According to DFT-PBEsol, NiAuIn4 [P4/mmm] has a lowest zone-centre optic mode frequency (negative when imaginary) of 76.15 cm⁻¹. According to r2SCAN+D3(BJ)-ATM, Ti substituting for Nb in Li2TaNbO6 [P4mm] (1 in 4) has a calculated largest gap near EF of 2.360 eV and a calculated occupied-unoccupied gap of 0.000 eV. According to SevenNet-l3i5 (machine-learned potential), Ni17Si [C2/m] (middle pair) has an E(pair) − E(isolated defects) of -0.143 eV. At the r2SCAN+rVV10 level, the (0 0 1) surface plane of monoclinic GeO2 (9.6 Å film) shows a valence band maximum below the vacuum level of 8.0 eV. According to DFT (LDA), a cadmium dopant on a bismuth site (6-fold site) in Bi3SbO7 [P-1] (1 in 12) has a total spin moment ms of the cell of 1 μ_B and a highest spin moment of any atom of 0.163 μ_B. At the DFT-PBEsol level, an iron dopant on a platinum site in Ru5Pt4 [I4/mmm] (1 in 12) shows an energy of substitution of 0.2 eV. According to DFT-r2SCAN, the (11-20) surface plane of Ti4InSbN2 [P-6m2] (4.7 Å film) has a workfunction of 3.9 eV. According to r2SCAN+rVV10, Cu2GeS3 [Cmc21] has a heat of formation of -0.5 eV/atom. Measurements on Cu2GeS3 (Cc) find a formation enthalpy of -226 kJ/mol (298 K, EMF). At the DFT-HSE06 level, the (0 1 0) surface plane of CdSnAsSb [Cc] (4.5 Å film) shows an EA of 4.0 eV. According to PBEsol+DMFT, a cobalt dopant on a lead site (site 1 of 2) in Pb3O4 [Pbam] (1 in 12) has a largest local d moment surviving at long times in the paramagnet of 1.071 μ_B and a largest instantaneous d-electron local moment of 1.611 μ_B. At the WC level, Bi substituting for Hg in HgTe [P3221] (1 in 12) (remark: doubtful: it includes the strain energy of another functional's geometry) shows an energy of substitution of 0.1 eV. According to r2SCAN+rVV10, the (10-11) surface plane of Rh4NiSi2 [R-3m] (10.3 Å film) has a magnetic moment of 0.3 Bohr magnetons per atom. At the r2SCAN+rVV10 level, a freestanding sheet of GeS [P63mc] (1 layer) shows a heat of formation of -0.2 eV/atom. At the DFT-HSE06 level, the (101) surface of Cs2PoCl2Br4 [I4/mmm] (12.5 Å film) shows a calculated Eg of 3.7 eV. At the BEEF-vdW level, a neutral O interstitial in Sr2Pd6BSi [C2/m] (30-atom cell, from the pure elements) (remark: doubtful: it includes the strain energy of another functional's geometry) shows an E_f of -1.9 eV. According to HSEsol, YAlSi [I41md] has a density of states within about 0.2 eV of the Fermi energy of 0.091 states/eV per atom.